ZnGa3As3Te (11-20) (R3m, no. 160), against: TiO2 by band alignment (HSE06, as a correction to r2SCAN+rVV10) -> CBO with respect to rutile TiO2 (HSE06, lowest-energy surface) 0.77 eV, hole barrier Φ_h from rutile TiO2 at the HSE06 level -3.01 eV, min(CBO, VBO) with respect to rutile TiO2 (HSE06) -3.01 eV
Cu3VTe2Se2 (110) (Cmm2, no. 35), against: TiO2 by band alignment (HSE06, as a correction to r2SCAN+rVV10) -> CBO with respect to rutile TiO2 (HSE06, lowest-energy surface) 1.59 eV, hole barrier Φ_h from rutile TiO2 at the HSE06 level -3.77 eV, min(CBO, VBO) with respect to rutile TiO2 (HSE06) -3.77 eV
NaCu3Zn2Sn2Se8 (P-4), (102) surface, against: TiO2 by band alignment (HSE06, as a correction to r2SCAN+rVV10) (remark: from the mean of two faces 0.3 eV apart; a learned potential puts a cut that couldn't be used 0.07 J/m² lower) -> CBO with respect to rutile TiO2 (HSE06, lowest-energy surface) 0.41 eV, hole barrier Φ_h from rutile TiO2 at the HSE06 level -2.72 eV, min(CBO, VBO) with respect to rutile TiO2 (HSE06) -2.72 eV
SrPbS4 (001) (P4/nbm, no. 125), against: TiO2 by band alignment (HSE06, as a correction to r2SCAN+rVV10) -> CBO with respect to rutile TiO2 (HSE06, lowest-energy surface) 2.92 eV, hole barrier Φ_h from rutile TiO2 at the HSE06 level -4.43 eV, min(CBO, VBO) with respect to rutile TiO2 (HSE06) -4.43 eV
rubidium germanium tribromide (RbGeBr3) (R3c, no. 161), (11-20) facet, against: TiO2 by band alignment (HSE06, as a correction to r2SCAN+rVV10) (remark: a learned potential puts a cut that couldn't be used 0.07 J/m² lower) -> CBO with respect to rutile TiO2 (HSE06, lowest-energy surface) 1.46 eV, hole barrier Φ_h from rutile TiO2 at the HSE06 level -3.31 eV, min(CBO, VBO) with respect to rutile TiO2 (HSE06) -3.31 eV
WMoS4 (Pnma), (001) surface, against: TiO2 by band alignment (HSE06, as a correction to r2SCAN+rVV10) -> CBO with respect to rutile TiO2 (HSE06, lowest-energy surface) 0.81 eV, hole barrier Φ_h from rutile TiO2 at the HSE06 level -2.71 eV, min(CBO, VBO) with respect to rutile TiO2 (HSE06) -2.71 eV
Ga2Al2Ge4TeSe3 (0001) (R3m, no. 160), against: TiO2 by band alignment (HSE06, as a correction to r2SCAN+rVV10) (remark: from the mean of two unlike faces) -> CBO with respect to rutile TiO2 (HSE06, lowest-energy surface) 1.08 eV, hole barrier Φ_h from rutile TiO2 at the HSE06 level -3.29 eV, min(CBO, VBO) with respect to rutile TiO2 (HSE06) -3.29 eV